DFT-PBEsol gives Mo$_{3}$NbTa [R3m] a resistivity ρ at 300 K of 5.8 μΩ-cm.
DFT-r2SCAN gives ordered W$_{0.375}$Mo$_{0.625}$ [P4mm] a resistivity ρ at 300 K of 6.5 μΩ-cm.
DFT-r2SCAN predicts that HfVAl6 [P4/mmm] has a resistivity ρ at 300 K of 19.2 μΩ-cm.
DFT-r2SCAN predicts that B$_{4}$TaY [P6/mmm] (using the YVB$_{4}$ cell parameters) has a resistivity ρ at 300 K of 6.4 μΩ-cm.
DFT-r2SCAN predicts that GaHfSe [P4/nmm] has a resistivity ρ at 300 K of 25.9 μΩ-cm.
DFT-r2SCAN gives Ag$_{3}$In [P6$_{3}$/mmc] (using the Pd$_{3}$In cell parameters) a resistivity ρ at 300 K of 3.7 μΩ-cm.
DFT-PBEsol gives AgMgPdPt [Pmmm] a resistivity ρ at 300 K of 4.8 μΩ-cm.
DFT-PBEsol predicts that CdHfZn4 [P6/mmm] has a resistivity ρ at 300 K of 12.0 μΩ-cm.
DFT-PBEsol gives BaCaGa [P4/nmm] (remark: doubtful) a resistivity ρ at 300 K of 36.7 μΩ-cm.
DFT-r2SCAN gives anti-CdI2-type Ti2O [P-3m1] a resistivity ρ at 300 K of 19.6 μΩ-cm.
DFT-PBEsol gives AlRuTi$_{2}$ [Immm] a resistivity ρ at 300 K of 41.5 μΩ-cm.
DFT-r2SCAN predicts that Zr3In [P63/mmc] (on the lattice of Ti3In) has a resistivity ρ at 300 K of 45.3 μΩ-cm.
DFT-r2SCAN gives InPd$_{2}$Pt [P4/mmm] a resistivity ρ at 300 K of 11.7 μΩ-cm.
DFT-PBEsol predicts that BaPtAl2 [R-3m] has a resistivity ρ at 300 K of 40.2 μΩ-cm.
DFT-r2SCAN predicts that CLu$_{4}$S$_{3}$ [I4/mmm] (using the Sc$_{4}$CS$_{3}$ cell parameters) has a resistivity ρ at 300 K of 14.8 μΩ-cm.
DFT-PBEsol gives OSc$_{6}$Sn$_{2}$ [P$\bar{3}$m1] a resistivity ρ at 300 K of 63.5 μΩ-cm.
DFT-PBEsol gives MoSi$_{2}$Ta$_{3}$ [Fmm2] a resistivity ρ at 300 K of 49.9 μΩ-cm.
DFT-PBEsol gives LaScTe [P4/nmm] a resistivity ρ at 300 K of 36.4 μΩ-cm.
DFT-r2SCAN gives LaZr3 [Pmm2] (remark: doubtful) a resistivity ρ at 300 K of 125.8 μΩ-cm.
DFT-r2SCAN gives Sc3ZnAl2 [P4/mmm] (remark: doubtful) a resistivity ρ at 300 K of 21.5 μΩ-cm.
DFT-r2SCAN gives Mo$_{2}$NbRu [Ama2] (remark: doubtful) a resistivity ρ at 300 K of 89.6 μΩ-cm.
DFT-PBEsol gives fluorite-type CoSi$_{2}$ ((111) in-plane biaxial strain of +2%) a resistivity ρ at 300 K of 10.5 μΩ-cm. In the lab, unstrained CoSi2 (Fm-3m) shows a resistivity of 15 μΩ cm (single crystal, 298 K, high residual resistivity from defects).
DFT-PBEsol predicts that NbPd3Zn2 [P4/mmm] has a resistivity ρ at 300 K of 13.4 μΩ-cm.
DFT-PBEsol gives Ag$_{4}$BaPd$_{2}$ [I4/mmm] a resistivity ρ at 300 K of 17.0 μΩ-cm.
DFT-r2SCAN gives Zr2NS [P63/mmc] (on the lattice of Zr2CS) a resistivity ρ at 300 K of 33.0 μΩ-cm.
DFT-PBEsol gives ZrVCu2Ge4 [P4mm] a resistivity ρ at 300 K of 34.0 μΩ-cm.
DFT-PBEsol gives Ir a resistivity ρ at 300 K of 4.3 μΩ-cm. As measured, it has a resistivity of 5.3 μΩ cm (298 K, near room temperature).
DFT-PBEsol predicts that AlTiW$_{2}$ [P4$_{2}$/mmc] has a resistivity ρ at 300 K of 67.5 μΩ-cm.
DFT-r2SCAN gives InOSr$_{3}$ [Pm$\bar{3}$m] a resistivity ρ at 300 K of 75.1 μΩ-cm.
DFT-r2SCAN gives Mo$_{2}$NiRu [Pmmm] a resistivity ρ at 300 K of 19.3 μΩ-cm.
DFT-r2SCAN predicts that PtRuW$_{2}$ [Pmmm] has a resistivity ρ at 300 K of 13.6 μΩ-cm.
DFT-r2SCAN predicts that ordered PdGe$_{0.5}$Si$_{0.5}$ [Pmc2$_{1}$] (using the Ni$_{2}$GeSi cell parameters) has a resistivity ρ at 300 K of 8.4 μΩ-cm.